Computed values

H-covered Ge(110) with one adatom bound to each topmost Ge, etch step (*Ge)(*GeH)2GeH + HF(g) + H2O(g) → (*Ge)(*GeH)2GeF + H2(g) + H2O(g) (HF replacing H, with H2O as the proton's relay), 1.36 nm² cell by RPBE//r2SCAN+rVV10 (remark: not checked against measurements) -> co-adsorption energy of both molecules before reaction (negative if bound) -0.26 eV, reaction energy (from the separated reactants to the separated products) -0.34 eV, reaction energy (from the separated reactants to the adsorbed products, before desorption) -0.38 eV, desorption energy of both gaseous products 0.04 eV
full-Heusler LiRhGa2, r2SCAN structure by LAK + Boltzmann transport with a constant mean free path (remark: the same calculation in r2SCAN missed its lab check) -> apparent carrier density from the size of the mean Hall coefficient at 295 K 9.70 ×10²² cm⁻³, Hall mobility at 295 K per nm of mean free path 0.780 cm²/(V s)
Ru [P63/mmc], interstitial P, most stable site, P next to 6 Ru by r2SCAN meta-GGA (remark: rough, from a coarse k-mesh) -> relaxation volume 18.5 Å³
Bi_Ga defect in a free-standing GaSe monolayer by rev-vdW-DF2 -> most stable charge with Fermi level in mid gap 0.00 e
the reaction HI* + O* → OH* + I* on Ni-terminated δ-Ni2Si(100) (axes b < a < c) by r2SCAN+rVV10//rev-vdW-DF2 (remark: the same calculation in rev-vdW-DF2 missed its lab check) -> activation barrier from the separately adsorbed reactants 0.05 eV
zirconium(I) chloride [R-3m], r2SCAN structure by PBEsol + Boltzmann transport with a constant mean free path (remark: the same calculation in r2SCAN missed its lab check; without dispersion, so weakly bound layers or chains may lie too far apart; the lattice has imaginary phonons at 295 K in one or more functionals; the mean Hall coefficient's sign depends on the scattering that is assumed; so anisotropic that a polycrystal's value can lie far from the mean; numerically unsure, as it hardly conducts in one direction) -> ordinary weak-field Hall coefficient at 295 K (negative if electron-like) (field along a) -105 ×10⁻¹⁰ m³/C, ordinary weak-field Hall coefficient at 295 K (negative if electron-like) (field along c) -22.9 ×10⁻¹⁰ m³/C, ordinary weak-field Hall coefficient at 295 K (negative if electron-like) (averaged over directions) -77.5 ×10⁻¹⁰ m³/C
ZrO2 (Pca2₁) doped with Ti at 6.25% of the cation sublattice, (001) film at -3% biaxial strain, one quasi-random Zr30Ti2O64 cell, lowest unconstrained path found for polarization reversal in 32 formula units by HSE06 on r2SCAN+rVV10 geometries -> computed band gap (at the transition state) 4.7 eV
4H-carborundum, Cl_C-H_i pair, 4H polytype, charge 0, Cs symmetry, local vibrational mode: the 2nd highest of 3, a bend or wag of H across its bond to Si by PBEsol at r2SCAN's lattice -> harmonic wavenumber 1386 cm-1
O vacancy with one H inside, in amorphous InGaO (cation ratio In:Ga = 1:1), charge -1, with H bonded to In at 1.81 Å, and 2.48 Å from the nearest O by r2SCAN meta-GGA (remark: a learned potential made the glass; this method's wavenumbers just missed their lab check) -> highest harmonic wavenumber of H 1510 cm-1, Bader charge of H -0.49 e
bare Mo(110), O atom (in C8H10O2Ru; bonded to C, and to 2 Mo of the surface; one of 2 alike) of the adsorbed product of the step Ru(dmbd)(CO)3 → Ru(dmbd)(CO)2* + CO* (dmbd = 2,3-dimethylbutadiene), coverage 0.89 per nm² by PBEsol ΔSCF on r2SCAN+rVV10 geometries (remark: its lab check passed, but had no case like this; the product may have lower forms) -> core-level O 1s binding energy (from the Fermi level, calibrated to one measured line) 531.48 eV
one adsorbed Mo atom on an Al(111) substrate by transition-state theory on PBEsol with r2SCAN+rVV10's prefactor (remark: the same calculation in r2SCAN+rVV10 missed its lab check on barriers; functionals disagree on its spin; the prefactor is assumed, and may be tenfold off; only a scale, as the barrier is under 3 kT) -> rate per path of exchange with a surface atom (250 °C) 3.1e+11 s⁻¹, rate per path of exchange with a surface atom (400 °C) 5.3e+11 s⁻¹
reaction WF6(g) + SiHCl3(g) → W(SiCl3)F5(g) + HF(g) by CCSD(T)//ωB97X-D3(BJ) (remark: not checked against measurements) -> reaction enthalpy at 298 K 164.9 kJ/mol
amorphous Al2O3 with 7.2×10¹⁴ OH/cm², inhibitor layer of FC6H4NH2 (bound by FC6H4NH2 + OH* → C6H5NF* + H2O), 1.11 nm² cell by r2SCAN+rVV10 (remark: this method missed its lab check on layers' densities and losses; one patch of a glass that a learned potential made; the full layer is unfavourable at 200 °C and 100 Pa; the slab has a lower form) -> saturation coverage (until sites run out or further molecules gain over 0.5 eV less than the first) 3.6 molecules per nm²
WSi2 [I4/mmm], Ti on Si's site, rich limits set by the pure elements or spontaneous vacancies, ignoring other compounds by PBEsol on r2SCAN geometries (remark: not checked against measurements; may not be converged with the cell's size) -> solution energy (W-rich, Ti from bulk Ti) 0.48 eV, solution energy (Si-rich, Ti from bulk Ti) 1.15 eV
gaseous TiOBr2, name: dibromooxotitanium by binary-encounter-Bethe (BEB) theory on Hartree-Fock orbitals with an ωB97M-V threshold (remark: not checked against measurements; Hartree-Fock's electronic state may differ from DFT's) -> electron-impact ionization rate coefficient (Maxwellian electrons, kT = 2 eV) 2.3e-16 m³/s, electron-impact ionization rate coefficient (Maxwellian electrons, kT = 3 eV) 2.2e-15 m³/s, electron-impact ionization rate coefficient (Maxwellian electrons, kT = 5 eV) 1.6e-14 m³/s, electron-impact ionization rate coefficient (Maxwellian electrons, kT = 10 eV) 8.5e-14 m³/s
gallium mononitride, Si_N defect, charge -1 by HSE06 hybrid DFT -> distance from Si to Ga (the 3 nearest Ga) 2.17 Å, stretching force constant between Si and Ga (the 3 nearest Ga) 15.7 eV/Å², distance from Si to Ga (the 4th nearest Ga) 2.20 Å, stretching force constant between Si and Ga (the 4th nearest Ga) 14.2 eV/Å²
phosphorus-doped oxide (PSG) with 1 P per 8 Si (Si32P4O74 cell), reaction P=O + HF → P(F)-OH of one molecule with one P=O bond, at one 1.45 Å bond picked as typical, with the attacked P bonded to O at 1.45, O at 1.57, O at 1.57 and O at 1.58 Å, and the double bond's O to 1 P, before the molecule comes by r2SCAN+rVV10 (remark: the glass is a bond-switching model) -> Bader charge of the attacked P 3.76 e, Bader charge of the double bond's O -1.47 e
zirconium trialuminide [I4/mmm], chemical (antisite) disorder, D023 structure, long-range order parameter 0.00, where 1 is ordered and 0 random by DFT (PBEsol) (remark: the lattice partly rebuilt itself on relaxing; a cell changed shape, which a film might not allow) -> shortest distance from Zr to the nearest Zr 2.75 Å, shortest distance from Zr to the nearest Al 2.70 Å, shortest distance from Al to the nearest Al 2.47 Å
amorphous Ga2O3, Ga atom (with a share of the trapped electrons; neighbours O at 1.85, 1.90 and 1.90 Å; nearest metal Ga at 2.58 Å; 1.67 Å from the defect) at an O vacancy (charge 0; the missing O was bonded to 3 Ga; nearest metals Ga at 1.5 Å, Ga at 1.7 Å, Ga at 2.2 Å, Ga at 3.3 Å and Ga at 3.5 Å) by HSE06 ΔSCF on r2SCAN geometries (remark: not checked against measurements; a learned potential made the glass) -> core-level Ga 2p binding-energy shift (relative to its element's mean in the defect-free film) -0.21 eV
gaseous Zr(OiPr), name: isopropoxozirconium by ωB97M-V without VV10//ωB97X-D3(BJ) (remark: not checked against measurements) -> mean static electronic polarizability 23.7 Å³
gas-phase oxidative addition Ru(tmm)(CO)2 + SiH2Cl2 → Ru(SiH2Cl)(tmm)Cl(CO)2, tmm: trimethylenemethane by PBE0-D3(BJ)//ωB97X-D3(BJ) (remark: the same calculation in ωB97M-V missed its lab check on transition metals' reaction enthalpies) -> reaction enthalpy at 298 K -32.7 kJ/mol
reaction of adsorbed hfac with adsorbed HCOOH to give adsorbed Hhfac and adsorbed HCOO on Ir(111), Hhfac: hexafluoroacetylacetone (enol), hfac: hexafluoroacetylacetonate by rev-vdW-DF2 (remark: this method missed its lab check; a lower minimum lies just before the saddle; the top lies below the separated reactants or products) -> activation barrier from the separately adsorbed reactants -0.07 eV
InGaZnO4 [P2/m], Sn on Ga's site next to interstitial H, with its cations ordered, net spin 1 μB at charge +1 and 0 μB at charge 0, in a metastable form at charge +1 by HISS + one-dimensional multiphonon theory with HSE06 coupling (remark: one charge is never the lowest (negative U); the pair isn't bound at some charges; one vibration describes it poorly; near or past the s-wave limit, so it only shows fast capture; such values missed their lab check badly, and real capture can be far faster) -> direct multiphonon capture cross-section at 300 K (electron capture at charge +1) 9.4e-13 cm²
zirconium(IV) oxide [P42/nmc], Cr_i defect, with the pure elements as reservoirs by rev-vdW-DF2 with HSE06 band edges (remark: a lower state may be missing; not checked against measurements) -> formation energy with Fermi level in mid gap 1.06 eV, most stable charge with Fermi level in mid gap 3 e
SiMe3(NEt2) adsorbed on Si(100)-(2×1), with one OH and one H on each dimer, and every OH on the same side of the row, coverage 0.85 per nm², intact by r2SCAN+rVV10 (remark: not checked against measurements) -> adsorption energy (negative if bound) -0.84 eV
hydroxylated low-cristobalite SiO2(101) with 4.9 non-geminal silanols per nm², etch step (*O)2SiF2 + HF(g) → (*O)SiF3 + *OH (HF breaking the Si-O back bond, with a neighbouring group of the surface as the proton's relay; once the site has reacted with 1 HF), 1.63 nm² cell by r2SCAN+rVV10 -> lower bound on the transition state's imaginary frequency 342 cm-1
Si(001)-(2×1)-H surface, reaction SnCl4(g) + H* → SnCl3* + HCl(g) (exchange with a surface group; the two bonds swap partners) at a surface Ge atom next to Si, 2.36 nm² cell by r2SCAN+rVV10 -> Sn-Ge distance at the transition state (a bond that the reaction forms) 2.90 Å, Cl-H distance at the transition state (a bond that the reaction forms) 1.83 Å, Sn-Cl distance at the transition state (a bond that the reaction breaks) 2.61 Å, Ge-H distance at the transition state (a bond that the reaction breaks) 1.75 Å, lower bound on the transition state's imaginary frequency 748 cm-1
thermal ALD of CoAl on Al/Co-terminated CoAl(110) from Co(iPr-amd)2, then AlH3(N(CH3)3), doses: 10 Pa for 2 s then 100 Pa for 10 s, with 5 s purges, iPr-amd: N,N'-diisopropylacetamidinate by a mean-field microkinetic model on r2SCAN+rVV10//rev-vdW-DF2 (worse than guessing on published processes) (remark: this model missed its lab check; the precursor already loosens a ligand as it lands; the model has no sink for the precursor's carbon, so any that stays limits growth; the precursor may be bound too weakly, as this method favours another spin; the slab's lower magnetic state isn't used; the cycles deposit an excess of the co-reactant's metal, with solid AlN favoured; the co-reactant alone keeps depositing its own metal) -> net Al growth per cycle (400 °C) 410000 atoms/nm², net Co growth per cycle (400 °C) 0.00 atoms/nm²
Si–N bond cleavage by aqueous HF2⁻ in the silicon nitride cluster model SiF3-NHSi(OH)3, 3 further explicit waters, etchant at 1 mol/L, associative path by r2SCAN-D4/SMD//B3LYP-D4 (remark: this method missed its lab check) -> Gibbs energy of the reactant complex relative to the separated reactants (25 °C) -2.4 kJ/mol, Gibbs energy of the first intermediate relative to the separated reactants (adduct, 25 °C) -31.6 kJ/mol, Gibbs energy of the second transition state relative to the separated reactants (H transfer, 25 °C) -15.9 kJ/mol, Gibbs energy of the second intermediate relative to the separated reactants (adduct, 25 °C) -33.3 kJ/mol, Gibbs energy of the third transition state relative to the separated reactants (Si-O forms, 25 °C) -24.1 kJ/mol, Gibbs energy of the third intermediate relative to the separated reactants (adduct, 25 °C) -71.0 kJ/mol
free-standing graphene sheet with a six-atom vacancy (one ring), O substituted at its 6 edge sites and one H2S molecule on top by HSE06-D3(BJ) on r2SCAN+rVV10 geometries (remark: r2SCAN+rVV10 missed its lab check on the few such cases measured; partly strain, at r2SCAN+rVV10's lattice constant) -> energy relative to the free gas (at the transition state for passing through) 0.94 eV, barrier to pass through the sheet from its physisorption well 1.21 eV
ruthenium monoaluminide [Pm-3m], glide by [001] on the (110) slip plane by PBEsol on r2SCAN geometries (remark: not checked against measurements) -> unstable stacking fault energy (relaxed only along the normal) 1235 mJ/m²
non-crystalline In–Ga–Zn oxide with [In]:[Ga]:[Zn] = 2:2:1, O atom (bonded to 1 In and 2 Ga; 3.76 Å from the defect) at interstitial H (charge +1; as a hydroxyl; nearest metals Ga at 2.4 Å, In at 2.5 Å, Zn at 2.8 Å, Ga at 2.9 Å and In at 3.4 Å) by LAK on r2SCAN geometries (remark: such values missed their lab check; a learned potential made the glass) -> quadrupole coupling C_Q of ¹⁷O 6.29 MHz